Computed values

| Crystal | Space group | System | Theory | Remark | Result |
|---|---|---|---|---|---|
| Y2CuGa | P4/mmm | - | LDA | doubtful: it includes the strain energy of another functional's geometry | formation enthalpy -0.4 eV/atom |
| MgAu8Al2(110) | No. 12 | 7.7 Å film | LDA | doubtful: it includes the strain energy of another functional's geometry | surface energy per unit area 1.4 J m⁻² |
| MgZr3Pt2PdAl2(110) | No. 38 | 6.9 Å film | r²SCAN | - | WF 3.6 eV |
| LiNbO2 | R3m | (11-20) surface, 10.1 Å film | HSE | - | computed electronic band gap 1.0 eV |
| Ba4Fe3PbO12 | No. 229 | Ca replacing Ba, 1 in 8 | GGA-PBEsol | doubtful | spin polarization around the Fermi energy -41.68 % |
| NiNb2S6 | C2/m | - | rVV10 | - | density of states N(E) averaged over approximately EF ± 0.4 eV 0.205 states/eV per atom |
| KGaPH | No. 156 | As replacing P, 1 in 9 | r2SCANh | - | computed largest Eg near the Fermi energy 2.774 eV; computed E_gap (HOMO-LUMO) 2.774 eV |
| HfCoAl | No. 157 | Ga replacing Co (9-fold site), 1 in 9 | HSE | doubtful: it includes the strain energy of another functional's geometry | energy of substitution -0.7 eV |
| Mo5RuAgAl | No. 25 | neutral antisite Mo on the Ag sublattice, 32-atom cell | r²SCAN | doubtful: the average over energy may be far from the value at the Fermi level itself, and can even change the other way | density of states N(E) averaged over approximately EF ± 0.4 eV 0.621 states/eV per atom |
| CaCo2BP(100) | No. 107 | 5.4 Å film | HSE12s | - | WF 4.0 eV |
| Ca5Sb3 | P63/mcm | In substituting for Sb, 1 in 12 | HSE | - | density of states N(E) averaged over approximately EF ± 0.4 eV 0.203 states/eV per atom |
| chalcopyrite CuGaTe2 | I-42d | (110) surface, 4.2 Å film | r²SCAN | doubtful: it includes the strain energy of another functional's geometry | surface energy per unit area 0.3 J m⁻² |